γ-BaAlF5 [P21] by r2SCAN meta-GGA -> mean Bader effective charge QB of Ba 1.77 e, mean Bader effective charge QB of Al 2.64 e, mean Bader effective charge QB of F -0.88 e
V6RuRh5 [P2/m] by r2SCAN meta-GGA -> vanadium 3d density of states at the Fermi energy per eV per vanadium atom 0.79, ruthenium 4d density of states at the Fermi energy per eV per ruthenium atom 0.36, rhodium 4d density of states at the Fermi energy per eV per rhodium atom 0.33
orthorhombic PbCrPa2O8 [Cmmm, #65] by r2SCAN meta-GGA -> largest magnetic moment from the spin density integrated over an atomic sphere 2.26 μB
trigonal Cs3Ag2NpBr9 [P-3m1, #164] by r²SCAN+U -> 5p orbital population per Cs atom (occupied states) 6.0, barycentre of the filled part of the Cs 5p band referenced to the valence band edge Ev -7.92 eV, 4d orbital population per Ag atom (occupied states) 9.9, barycentre of the filled part of the Ag 4d band referenced to the valence band edge Ev -2.56 eV, 6d orbital population per Np atom (occupied states) 2.2, 5f orbital population per Np atom (occupied states) 3.9
half-Heusler ZrPtPb by r2SCAN meta-GGA -> heat of formation -0.9 eV atom⁻¹
monoclinic MgMoF5 [P2_1/c, #14] by r²SCAN+U shifted to the HSE06 gap -> threshold energy for direct absorption of 1 per micrometer 4.52 eV, computed absorption edge offset above Eg 0.56 eV, threshold energy for direct absorption of 10 per micrometer 7.93 eV, α at 589 nm (direct transitions only) 0.00 per μm, ideal solar cell efficiency for a 0.5 μm thick absorber with direct absorption only 0.0 %
monoclinic TiO2 [C2/m, #12] by r2SCAN meta-GGA -> first-neighbor distance r(Ti–O) 1.95 Å
tetragonal Rb2CaEuP2 [P-4m2, #115] by r²SCAN+rVV10 -> magnitude of the Ca quadrupole coupling constant 2.25 MHz, frequency of the uppermost Ca NQR line 0.482 MHz, Vzz at the Eu nucleus 9.98 ×10²¹ V/m², quadrupole asymmetry parameter for europium 0.00, magnitude of the Eu quadrupole coupling constant 218 MHz, frequency of the uppermost Eu NQR line 65.4 MHz